Calculated properties

bare TiN(100), reaction MoO2(acac)2 → C10H13MoO6* + H* (by C-H scission, on the surface's metal atoms; MoO2(acac)2 = bis(acetylacetonato)dioxomolybdenum), 1.78 nm² cell, gas at 10 Pa by transition-state theory on optB88-vdW//r²SCAN+rVV10 (remark: r2SCAN+rVV10 missed its lab check on sticking probabilities; crowded by its periodic images; the adsorbed molecule has a nearly broken bond; with estimated vibrations) -> Arrhenius parameter E_a for the rate constant from the adsorbed state at 250 °C 1.06 eV, log10(k/s⁻¹) from the adsorbed state at 250 °C 2.1
amorphous SiO2 surface with an OH density of 4.1 nm⁻², reaction [C8H17O3P]H* + Hf(NMe2)4 → [C8H17O3P]Hf(NMe2)3* + HNMe2 (Hf(NMe2)4 = tetrakis(dimethylamido)hafnium) at a full inhibitor layer of octylphosphonic acid (bound by OctPO3H2 + OH* → PC8H18O3* + H2O; 4.1 per nm²), less one molecule per cell,, 1.45 nm² slab cell, gas phase at 10 Pa by transition-state theory on r²SCAN+rVV10 (remark: not checked against measurements; a higher saddle may lie on the way; an unconfirmed saddle; one patch of a glass that a learned potential made; the reference layer relaxed to a lower form; the slab has a lower form; with estimated vibrations) -> Arrhenius parameter E_a for the rate constant from the adsorbed state at 250 °C 0.35 eV, log10 of the frequency factor for reaction of the adsorbed molecule in s⁻¹ at 250 °C 12.3, log10(k/s⁻¹) from the adsorbed state at 250 °C 8.9, log10 of the rate constant of the reverse reaction in s⁻¹ at 250 °C 2.1, log10 of the reactive sticking probability at 250 °C -3.1
hydroxylated monoclinic HfO2(-111), with 2.3 terminal OH and 2.3 bridging OH per nm², reaction O-H* + MoO2Cl2 → O-MoO2Cl* + HCl at a full inhibitor layer of (dimethylamino)trimethylsilane (bound by SiMe3(NMe2) + H* → SiC3H9* + C2H7N; 3.1 per nm²), less one molecule per cell,, 1.31 nm² cell, gas at 10 Pa by transition-state theory on rev-vdW-DF2//r²SCAN+rVV10 (remark: not checked against measurements; a lower path may exist; from a constrained structure, not a true saddle; the reference layer relaxed to a lower form; the top may be a constrained point on the way into the layer; with estimated vibrations) -> Arrhenius parameter E_a for the rate constant from the adsorbed state at 400 °C 1.53 eV, log10(k/s⁻¹) from the adsorbed state at 400 °C 1.3, log10 of the rate constant of the reverse reaction in s⁻¹ at 400 °C 6.8, log10 of the reactive sticking probability at 400 °C -5.2